DFT results

According to r2SCAN on HSE06 geometries, Al on Zr's site next to interstitial F in monoclinic ZrO2 (P21/c) (charge -1, spin 1/2, about C1 symmetry, nucleus: O with 1 O at 2.07 Å and 3 Zr at 2.09 to 2.18 Å, 2.07 Å from the atom with the most spin) (remark: this charge is never the stable one) has an electric quadrupole interaction constant eQV_zz/h of O-17 of -3.98 MHz and a Voronoi atomic spin population ρ of 0.356 electrons.
At the r2SCAN on HSE06 geometries level, La on Hf's site next to N on O's site in HfZrO4 (Pc) (polar orthorhombic phase, Hf and Zr in alternate (001) planes, charge +1, spin 1/2, on the O site with 2 Hf and 2 Zr at a mean 2.19 Å, about C1 symmetry, nucleus: O with 1 N at 1.36 Å, 1 Hf at 2.27 Å and 2 Zr at 2.35 to 2.38 Å, 1.36 Å from the atom with the most spin) (remark: this charge is never the stable one) shows an electric quadrupole interaction constant eQV_zz/h of O-17 of -11.0 MHz and a Voronoi atomic spin population ρ of 0.216 electrons.
According to DD-PBE0 on HSE06 geometries, Lu on Hf's site in monoclinic HfO2 (P21/c) (charge +1, spin 1, about C1 symmetry, nucleus: O with 3 Hf at 2.05 to 2.15 Å, 2.66 Å from the atom with the most spin) (remark: a lower, rearranged state exists; the sign means little, as η is near 1) has an electric quadrupole interaction constant eQV_zz/h of O-17 of -1.06 MHz.
At the r2SCAN on HSE06 geometries level, the $\mathrm{Cu_{i}}$–$\mathrm{N_{O}}$ center in alpha-aluminum oxide (charge +1, spin 1/2, about C1 symmetry, nucleus: O with 4 Al at 1.89 to 2.12 Å and 1 Cu at 2.04 Å, 2.04 Å from the atom with the most spin) shows an electric quadrupole interaction constant eQV_zz/h of O-17 of 2.14 MHz and a Voronoi atomic spin population ρ of 0.037 electrons.
At the r2SCAN on HSE06 geometries level, the $\mathrm{Ti_{Ga}}$ defect in beta-gallium(III) oxide (charge 0, spin 1/2, on the Ga site with 6 O at a mean 2.00 Å, about Cs symmetry, nucleus: O with 3 Ga at 1.86 to 2.05 Å and 1 Ti at 2.14 Å, 2.14 Å from the atom with the most spin, mean of 2 alike) shows an electric quadrupole interaction constant eQV_zz/h of O-17 of -2.79 MHz and a Voronoi atomic spin population ρ of 0.017 electrons.
At the r2SCAN on HSE06 geometries level, the $\mathrm{F_{O}}$–$\mathrm{B_{Si}}$ center in zircon-type hafnium orthosilicate (charge -1, spin 1/2, about Cs symmetry, nucleus: O with 1 B at 1.44 Å and 2 Hf at 2.13 to 2.24 Å, 1.44 Å from the atom with the most spin) (remark: this charge is never the stable one) shows an electric quadrupole interaction constant eQV_zz/h of O-17 of -4.09 MHz and a Voronoi atomic spin population ρ of 0.041 electrons.
At the DFT-HSE06 level, the $\mathrm{F_{O}}$–$\mathrm{F_{O}}$ center in rutile titania (P4$_2$/mnm) (charge +1, spin 1/2, about C1 symmetry, nucleus: O with 3 Ti at 1.86 to 2.02 Å, 2.02 Å from the atom with the most spin) (remark: this charge is never the stable one; the sign means little, as η is near 1) shows an electric quadrupole interaction constant eQV_zz/h of O-17 of 1.26 MHz and a quadrupole asymmetry parameter of 0.95.
At the r2SCAN on HSE06 geometries level, the $\mathrm{Zn_{Sn}}$–$\mathrm{Ga_{Sn}}$ center in rutile stannic oxide (P4$_2$/mnm) (charge -2, spin 1/2, about Cs symmetry, nucleus: O with 1 Ga at 2.09 Å, 1 Sn at 2.14 Å and 1 Zn at 2.29 Å, with the most spin) shows an electric quadrupole interaction constant eQV_zz/h of O-17 of -12.9 MHz and a Voronoi atomic spin population ρ of 0.866 electrons.
At the r2SCAN on HSE06 geometries level, the $\mathrm{N_{O}}$–$\mathrm{B_{Si}}$ center in sinoite (disilicon dinitride oxide) (charge 0, spin 1, about C1 symmetry, nucleus: O with 2 Si at 1.62 to 1.63 Å, 4.86 Å from the atom with the most spin) shows an electric quadrupole interaction constant eQV_zz/h of O-17 of -5.16 MHz and a Voronoi atomic spin population ρ of 0.006 electrons.
At the PBEsol on HSE06 geometries level, Al on Si's site next to interstitial H in ZrSiO4 (I41/amd) (charge -1, spin 1/2, about C1 symmetry, nucleus: O with 1 Si at 1.60 Å and 2 Zr at 2.19 to 2.20 Å, 2.19 Å from the atom with the most spin) (remark: this charge is never the stable one; the sign means little, as η is near 1) shows an electric quadrupole interaction constant eQV_zz/h of O-17 of -2.38 MHz.
At the r2SCAN on HSE06 geometries level, the $\mathrm{V_{O}}$–$\mathrm{B_{Mg}}$ center in magnesia (MgO) (charge +2, spin 1/2, about Cs symmetry, nucleus: O with 6 Mg at 2.08 to 2.13 Å, 3.67 Å from the atom with the most spin) shows an electric quadrupole interaction constant eQV_zz/h of O-17 of -0.64 MHz and a Voronoi atomic spin population ρ of 0.018 electrons.
At the r2SCAN on HSE06 geometries level, S on O's site next to a vacancy of Si in alpha-quartz SiO2 (P3221) (charge +1, spin 1/2, about C1 symmetry, nucleus: O with 1 S at 1.59 Å and 1 Si at 1.66 Å, 1.59 Å from the atom with the most spin) (remark: this charge is never the stable one) shows an electric quadrupole interaction constant eQV_zz/h of O-17 of -8.75 MHz and a Voronoi atomic spin population ρ of 0.060 electrons.